DFT results

amorphous Ga-Zn oxide (Ga:Zn = 1:5), Zn atom (neighbours O at 1.89, 1.90 and 1.91 Å; nearest metal Ga at 2.88 Å; 2.32 Å from the defect) at an O vacancy (charge +2; the missing O was bonded to 1 Ga and 3 Zn; nearest metals Zn at 2.3 Å, Zn at 2.4 Å, Zn at 2.5 Å, Ga at 3.1 Å and Zn at 3.4 Å) by r2SCAN meta-GGA (remark: such values missed their lab check; a learned potential made the glass; includes a lasting rearrangement of the glass) => nuclear quadrupole coupling constant C_Q of ⁶⁷Zn 55.2 MHz, quadrupole asymmetry parameter η 0.17
amorphous oxide of Ga and Zn in the atomic ratio 1:2, Zn atom (bonded to 3 O; to 4 O without the defect; 1.84 Å from the defect) at an O vacancy (charge 0; the missing O was bonded to 1 Ga and 3 Zn; nearest metals Zn at 1.4 Å, Zn at 1.8 Å, Zn at 1.8 Å, Ga at 3.2 Å and Zn at 3.2 Å) by r2SCAN meta-GGA (remark: such values missed their lab check; a learned potential made the glass; includes a lasting rearrangement of the glass) => nuclear quadrupole coupling constant C_Q of ⁶⁷Zn -15.2 MHz, quadrupole asymmetry parameter η 0.67
amorphous In-Ga-Zn-O (In:Ga:Zn = 1:4:1), Zn atom (neighbours O at 1.93, 1.99, 2.14 and 2.32 Å; H at 1.65 Å; nearest metal Zn at 2.65 Å; 1.65 Å from the defect) at interstitial H (charge -1; as H on metal; nearest metals Zn at 1.7 Å, Zn at 1.7 Å, Ga at 2.6 Å, Ga at 3.1 Å and In at 3.3 Å) by LAK on r2SCAN geometries (remark: such values missed their lab check; a learned potential made the glass; usually not the lowest form at this charge) => nuclear quadrupole coupling constant C_Q of ⁶⁷Zn 24.9 MHz, quadrupole asymmetry parameter η 0.27
amorphous In-Ga-Zn-O (In:Ga:Zn = 2:1:3), Zn atom (bonded to 4 O and 1 H; to 4 O without the defect; 1.81 Å from the defect) at two interstitial H from a split H2 (charge 0; as one H on metal and a hydroxyl; the metals nearest to either H are Zn at 1.7 Å, Zn at 1.8 Å, Zn at 2.2 Å, In at 2.6 Å and In at 2.8 Å) by r2SCAN meta-GGA (remark: such values missed their lab check; a learned potential made the glass) => nuclear quadrupole coupling constant C_Q of ⁶⁷Zn 4.9 MHz, quadrupole asymmetry parameter η 0.68
amorphous oxide of Ga and Zn in the atomic ratio 2:1, Zn atom (bonded to 4 O at 1.83 to 2.49 Å), melt-quench model no. 7, without defects by HSE06 on r2SCAN geometries (remark: such values missed their lab check; a learned potential made the glass) => nuclear quadrupole coupling constant C_Q of ⁶⁷Zn 49.4 MHz
amorphous oxide of In and Zn in the atomic ratio 1:2, Zn atom (bonded to 4 O; 2.93 Å from the defect) at interstitial H (charge -1; as a hydroxyl; nearest metals Zn at 2.5 Å, In at 2.8 Å, Zn at 2.9 Å, Zn at 3.1 Å and In at 3.1 Å) by HSE06 on r2SCAN geometries (remark: such values missed their lab check; a learned potential made the glass; it may ionize in a larger cell; metals trap two of the electrons, and in HSE06 such forms are almost never as stable as charge +1; the sign means little, as η is near 1) => nuclear quadrupole coupling constant C_Q of ⁶⁷Zn 14.3 MHz
amorphous oxide of Ga and Zn in the atomic ratio 1:1, Zn atom (bonded to 4 O; 3.90 Å from the defect) at an O vacancy (charge +2; the missing O was bonded to 2 Ga and 1 Zn; nearest metals Ga at 2.0 Å, Ga at 2.4 Å, Zn at 2.7 Å, Ga at 3.5 Å and Ga at 3.7 Å) by HSE06 on r2SCAN geometries (remark: such values missed their lab check; a learned potential made the glass) => nuclear quadrupole coupling constant C_Q of ⁶⁷Zn 5.2 MHz
amorphous In-Zn oxide (In:Zn = 2:1), Zn atom (bonded to 4 O at 1.88 to 2.08 Å), defect-free, quenched sample 4 by r2SCAN meta-GGA (remark: such values missed their lab check; a learned potential made the glass) => nuclear quadrupole coupling constant C_Q of ⁶⁷Zn 22.3 MHz, quadrupole asymmetry parameter η 0.29
amorphous oxide of In and Zn in the atomic ratio 1:1, Zn atom (bonded to 4 O at 1.90 to 2.02 Å), melt-quench model no. 7, without defects by r2SCAN meta-GGA (remark: such values missed their lab check; a learned potential made the glass) => nuclear quadrupole coupling constant C_Q of ⁶⁷Zn 14.5 MHz, quadrupole asymmetry parameter η 0.71
amorphous oxide of In and Zn in the atomic ratio 1:5, Zn atom (bonded to 4 O; 3.99 Å from the defect) at interstitial H (charge -1; as a hydroxyl; nearest metals Zn at 2.4 Å, Zn at 2.5 Å, Zn at 2.7 Å, Zn at 2.8 Å and In at 2.8 Å) by LAK on r2SCAN geometries (remark: such values missed their lab check; a learned potential made the glass; it may ionize in a larger cell; metals trap two of the electrons, and in HSE06 such forms are almost never as stable as charge +1; includes a lasting rearrangement of the glass) => nuclear quadrupole coupling constant C_Q of ⁶⁷Zn 25.0 MHz
amorphous In-Ga-Zn-O (In:Ga:Zn = 1:3:6), Zn atom (bonded to 4 O; 2.47 Å from the defect) at interstitial H (charge +1; as a hydroxyl; nearest metals Zn at 2.5 Å, Zn at 2.5 Å, Zn at 2.6 Å, Ga at 3.1 Å and In at 3.6 Å) by HSE06 on r2SCAN geometries (remark: such values missed their lab check; a learned potential made the glass; includes a lasting rearrangement of the glass; the sign means little, as η is near 1) => nuclear quadrupole coupling constant C_Q of ⁶⁷Zn -26.5 MHz
amorphous In-Ga-Zn-O (In:Ga:Zn = 1:1:2), Zn atom (neighbours O at 1.97, 2.03, 2.03, 2.12 and 2.31 Å; nearest metal Zn at 2.99 Å; 2.79 Å from the defect) at an O vacancy (charge +2; the missing O was bonded to 4 In; nearest metals In at 2.3 Å, In at 2.4 Å, In at 2.4 Å, Zn at 2.8 Å and In at 3.3 Å) by HSE06 on r2SCAN geometries (remark: such values missed their lab check; a learned potential made the glass; includes a lasting rearrangement of the glass) => nuclear quadrupole coupling constant C_Q of ⁶⁷Zn -16.0 MHz, quadrupole asymmetry parameter η 0.69